| compound | symmetry | system | theory | remark | ideal strength in uniaxial strain (estimated at r2SCAN's peak strain) [GPa] |
|---|---|---|---|---|---|
| cubic BAs | F-43m, no. 216 | in uniaxial strain normal to (100), lateral lattice held | HSE06 on r²SCAN geometries | not checked against measurements | 55.4 |